Calculated properties

Crystal & Space group & Case & Method & Minimum direct energy gap E$_{g}$ from HSE06-based G₀W₀ [eV] & Minimum direct gap minus fundamental gap (G0W0 on HSE06) [eV] \\
\hline
AlBeLuC$_{2}$ & P3m1 & start: HSE06 & G0W0@HSE06 & 2.49 & 1.15 \\